First-principles data

Crystal & Space group & System & Functional & Remark & Result \\
\hline
amorphous In-Ga-Zn oxide (In:Ga:Zn = 2:1:1) & - & O atom (bonded to 2 In and 2 Ga; to 1 In and 2 Ga without the defect; 2.87 Å from the defect) at an O vacancy (charge +2; the missing O was bonded to 2 In and 1 Ga; nearest metals In at 2.3 Å, Ga at 2.4 Å, In at 2.4 Å, In at 2.7 Å and Ga at 3.5 Å) & r2SCAN meta-GGA & not checked against measurements; a learned potential made the glass; includes a lasting rearrangement of the glass; without the cell's charged background, about 0.2 eV higher per unit of positive charge; with the core hole its sign may differ & initial-state O 1s binding energy relative to the average for oxygen in the defect-free film 0.06 eV; initial-state O 1s core-level shift (CLS) from the same atom's binding energy in the pristine structure 0.43 eV \\
InF3 (bulk) & R-3c & etch reaction InF3(s) + 3 HCl(g) → InCl3(g) + 3 HF(g) & r2SCAN+rVV10 & - & total reaction energy per atom removed 1.82 eV \\
hydroxylated m-ZrO2(-111) slab carrying 4.5 bridging OH per nm² & - & bis(ethylcyclopentadienyl)ruthenium adsorbed on a full inhibitor layer of aniline (bound by aniline + OH* → C6H6N* + H2O; 2.3 per nm²), 1.33 nm² cell, gas at 10 Pa & transition-state theory on HSE06-D3(BJ)//r2SCAN+rVV10 & not checked against measurements; with estimated vibrations & log10 of the equilibrium fractional coverage by the intact molecule at 250 °C, ignoring reactions -4.4 \\
baddeleyite-type HfO2 & - & substitutional As on the O site, threefold O site, charge -1, As relaxed off the site, no free-carrier scattering, 1e20 defects/cm³, 300 K, relaxation-time approximation & PBEsol (partly with r2SCAN force constants) + T-matrix and Boltzmann transport & the same calculation in r2SCAN missed its lab check on dopants that give free carriers; the defect's scattering is probably a little low; the host's anharmonic force constants fit less well than usual & upper cutoff frequency for 50% of the cumulative phonon thermal conductivity 2.0 THz; phonon MFP at 50% thermal conductivity accumulation 32 nm \\
amorphous In-Ga-Zn-O (In:Ga:Zn = 10:1:1) & - & O atom (bonded to 2 In and 1 Ga; 2.36 Å from the defect) at an O vacancy holding one H (charge +1; as H on metal; the missing O was bonded to 2 In, 1 Ga and 1 Zn; nearest metals In at 2.1 Å, Zn at 2.2 Å, In at 2.2 Å, Ga at 2.4 Å and In at 3.6 Å) & HSE06 on r2SCAN geometries & such values missed their lab check; a learned potential made the glass & electric quadrupole coupling constant C_Q of the O-17 nucleus 4.56 MHz \\
BC adsorbed on Rh(111) & - & - & optB88-vdW//rev-vdW-DF2 & the same calculation in rev-vdW-DF2 missed its lab check & E_f [BH3(g)/CH4(g)/H2(g) reference] 0.61 eV \\
amorphous SiO2 with 4.1 OH per nm² & - & C atom (in a molecule with no bond to the surface; bonded to 2 H and 2 C; one of 2 alike) of intact adsorbed (benzene)(1,3-cyclohexadiene)ruthenium, coverage 0.69 per nm² & r2SCAN+rVV10 & one small patch, and a learned potential made the glass; the surface is metastable, as it has a lower form & length of the shortest carbon–hydrogen bond 1.09 Å; maximum bond distance r_max(C–H) 1.10 Å; length of the C–C bond 1.53 Å; Δz above the uppermost heavy atom of the adsorbate-free surface 2.6 Å \\
low-density non-crystalline InGaZnO4 (mass density 4.75 g/cm³) & - & In atom (bonded to 5 O and 1 H; to 6 O without the defect; 2.13 Å from the defect) at an O vacancy holding two H (charge 0; as two H on metals; the missing O was bonded to 2 In, 1 Ga and 1 Zn; nearest metals In at 2.0 Å, Ga at 2.3 Å, In at 2.5 Å, Zn at 2.5 Å and Zn at 3.4 Å) & r2SCAN meta-GGA & not checked against measurements; a learned potential made the glass; with the core hole its sign may differ & initial-state In 1s binding energy relative to the average for indium in the defect-free film -0.09 eV; initial-state In 1s core-level shift (CLS) from the same atom's binding energy in the pristine structure 0.09 eV \\
C at the 52.2° Σ75 (3 -4 0)/(2 -11 10) asymmetric GB in bcc Mo & - & lowest arrangement found, 5.37 solute atoms per nm² & RPBE & not checked against measurements & E_seg relative to the most stable site in bulk Mo, averaged per solute atom (negative if bound) -1.85 eV \\
the reaction RuF2* + H* → RuF* + HF* on Ru/Si-terminated CsCl-type RuSi(110) & - & - & harmonic transition-state theory on r2SCAN+rVV10//rev-vdW-DF2 & the same calculation in rev-vdW-DF2 missed its lab check on barriers & log10 of the site-normalized forward rate constant in s⁻¹ at unit coverages, 200 °C 3.6; log10 of the site-normalized forward rate constant in s⁻¹ at unit coverages, 300 °C 5.3; log10 of the site-normalized forward rate constant in s⁻¹ at unit coverages, 400 °C 6.5; log₁₀(k_−1/s⁻¹), reverse step, per site with θ = 1 for each reacting adsorbate, T = 300 °C 6.0 \\
N on O's site in amorphous Ga-Zn oxide (Ga:Zn = 1:1) & - & at an O site originally bonded to Ga at 1.84 Å, Ga at 1.89 Å, Zn at 1.91 Å & r2SCAN meta-GGA & a learned potential made the glass; not checked against measurements, and a related check on crystals missed; a single hole may be bound too weakly; one site in one model & effective U parameter (correlation energy) 0.71 eV \\
amorphous In-Ga-Zn-O (In:Ga:Zn = 1:3:2) & - & In atom (with a share of the trapped electrons; neighbours O at 2.08, 2.16, 2.24 and 2.35 Å; nearest metal Ga at 2.70 Å; 2.13 Å from the defect) at an O vacancy holding one H (charge -1; as H on metal; the missing O was bonded to 3 Ga; nearest metals Ga at 1.4 Å, In at 2.1 Å, Zn at 2.4 Å, Ga at 3.3 Å and Ga at 3.4 Å) & r2SCAN meta-GGA & such values missed their lab check, which had only other elements; a learned potential made the glass; metals trap two of the electrons, and in HSE06 such forms are almost never as stable as charge +1 & QCC C_Q for In-115 -261 MHz; quadrupolar asymmetry parameter ηQ 0.32 \\
short-circuited W(110)/Hf0.5Zr0.5O2(001)/W(110) capacitor with a polar Pca2_1 film & - & 8 cation planes thick, ordered alloy, bcc W strained to fit the film, abrupt single-domain model, polarization counted from cubic fluorite, with 1/2 O added and 1/2 H added for each outermost cation at its top interface & RPBE on r2SCAN+rVV10 geometries & not checked against measurements; such voltages were far off in lab checks, mostly with the wrong sign & built-in bias from the top-minus-bottom electron barrier difference at zero electric displacement -0.06 V \\
BN & F-43m, no. 216 & substitutional C on the N site adjacent to a vacant N site, charge 0, atom: C with 4 B at 1.51 to 1.58 Å, part of the defect & r2SCAN meta-GGA & - & net Bader charge on C in the ground state -2.49 e \\
a-WO3 with 4.1 OH/nm² (W native oxide model) & - & MoO2Cl2 adsorbed on a full inhibitor layer of bis(dimethylamino)dimethylsilane (bound by SiMe2(NMe2)2 + 2 H* → SiC4H13N* + C2H7N; 2.0 per nm²), 1.46 nm² cell & transition-state theory on rev-vdW-DF2//r2SCAN+rVV10 & not checked against measurements; one patch of a glass that a learned potential made; other bonds change too; with estimated vibrations & molecular desorption activation energy from the local Arrhenius slope at 400 °C 0.69 eV; log10 of the molecular desorption rate constant in s⁻¹ at 250 °C 11.1; log10 of the molecular desorption rate constant in s⁻¹ at 400 °C 12.6 \\
N on O's site in amorphous In-Ga-Zn oxide (In:Ga:Zn = 5:1:6) & - & - & HSE06 (relaxed in HSE06) & a learned potential made the glass; not checked against measurements, and a related check on crystals missed & standard deviation of the (+1/-1) charge transition level over sites 0.31 eV; standard deviation of the (+1/0) charge transition level over sites 0.44 eV; standard deviation of the (0/-1) charge transition level over sites 0.35 eV; standard deviation over sites of the (+1/-1) transition level above the valence band maximum 0.31 eV; standard deviation over sites of the (+1/0) transition level above the valence band maximum 0.43 eV; standard deviation over sites of the (0/-1) transition level above the valence band maximum 0.37 eV \\
loss of a C atom from CNH* to the Ru(10-15) surface, leaving NH* + C* & - & - & r2SCAN+rVV10//rev-vdW-DF2 & the same calculation in rev-vdW-DF2 missed its lab check & transition-state energy relative to the adsorbed reactant 1.11 eV \\
vapor-phase conversion of Si(CH3)3(N(CH3)2) to SiH(CH3)2(N(CH3)2) through ligand exchange with BH3 (coproduct BH2CH3) & - & - & transition-state theory with Eckart tunneling on CCSD(T)//ωB97X-D3(BJ) & not checked against measurements & log10(k∞/cm³ molecule⁻¹ s⁻¹) at 100 °C -21.6; log10(k∞/cm³ molecule⁻¹ s⁻¹) at 200 °C -20.1; log10(k∞/cm³ molecule⁻¹ s⁻¹) at 300 °C -19.1; log10(k∞/cm³ molecule⁻¹ s⁻¹) at 400 °C -18.4 \\
isolated neutral Br–Re atom pair & - & lowest electronic state found, spin-unrestricted & scalar-relativistic LDA & unlike r2SCAN's & number of excess majority-spin electrons at a distance of 1.5 Å 0.00 \\
K2Mg5Sn3 & I4/mmm, no. 139 & r2SCAN structure & r2SCAN + SOC + Boltzmann transport with a constant relaxation time & the same calculation in r2SCAN missed its lab check on Hall coefficients for a constant mean free path; a component's sign depends on the scattering that is assumed; so anisotropic that a polycrystal's value can lie far from the mean & ordinary low-field Hall coefficient RH for B ∥ a at 295 K (negative for electrons) -4.52 ×10⁻¹⁰ m³/C; low-field ordinary RH (295 K, H ∥ c) 37.3 ×10⁻¹⁰ m³/C; orientationally averaged weak-field ordinary Hall coefficient at 295 K 9.43 ×10⁻¹⁰ m³/C \\
amorphous In-Ga-Zn-O (In:Ga:Zn = 5:1:3) & - & Zn atom (neighbours O at 2.04, 2.05, 2.05, 2.07 and 2.23 Å; nearest metal In at 3.20 Å), defect-free, quenched sample 2 & r2SCAN meta-GGA & not checked against measurements; a learned potential made the glass & initial-state Zn 1s binding energy relative to the average for zinc in the defect-free film -0.31 eV \\
(Nd, H) co-doped anatase TiO2 (1 Nd_Ti + 1 H_i in 8 f.u.) & - & lowest arrangement found, stress-free, space group P1, the ideal anatase cell's axes a ≤ b & DFT (PBEsol) & the same calculation in r2SCAN+rVV10 missed its lab check; the cell is polar, so this may be a frozen ferroelectric's response & soft TO mode frequency for E ∥ a 260 1/cm; soft-mode frequency ωs in the b direction 87 1/cm; soft-mode wavenumber along c 254 1/cm; a-axis soft-mode contribution normalized to the a-axis ionic dielectric constant 0.31; proportion of the ionic dielectric response along b arising from the soft phonon 0.50; ratio of the soft-mode dielectric strength to the ionic permittivity along c 0.16 \\
TiN(001)/a-SiO2/TiN(001) stack with 1.7 extra O atoms per nm² & - & Si atom (bonded to 4 O at 1.60 to 1.68 Å; 3.3 Å into the amorphous SiO2 from the electrode's outer plane) in a stack & LAK ΔSCF on r2SCAN geometries & atoms' shifts narrowly missed their lab check; one small model of the interface; the shift's zero is unsure by a few tenths of an eV; the frozen core made Si's shifts 12% too large in test molecules & Si 2p peak shift toward higher binding energy from the average position in a-SiO2 at 3 to 5.5 Å from the metal surface 0.38 eV \\
free-standing (110) slab of tetragonal (P42/nmc) Hf0.5Zr0.5O2 with 6 cation layers & - & indexed on a 3.6 × 3.6 × 5.2 Å cell, Hf and Zr in alternate planes, with 2 × (O replaced by NH) on each face per 26 Å² cell & r2SCAN+rVV10 & not checked against measurements; it may have no barrier to the lower form; only metastable & average bond length d_avg of surface N coordinated to 4 metal atoms 2.16 Å; average net atomic charge (Bader) of surface nitrogen with 4 cation neighbors -1.67 e; average metal–NH2 bond length of surface μ_2-NH2 2.38 Å; mean net Bader charge of NH2 bridging 2 cations at the surface -0.67 e; average bond length d_avg of surface O coordinated to 2 metal atoms 2.04 Å; average net atomic charge (Bader) of surface oxygen with 2 cation neighbors -1.30 e \\